Computed values

Crystal; Space group; Case; Functional; Surface energy [J/m²]
LiRu6P4; P-6m2; (10-11) surface; r2SCAN; 1.8
(001) AgAsO2 surface; C2, monoclinic; -; r2SCAN; 0.3
(130) Ti3TlN surface; Cmcm, orthorhombic; -; r2SCAN; 1.7
(100) In5Bi3 surface; I4/mcm, tetragonal; -; LDA; 0.5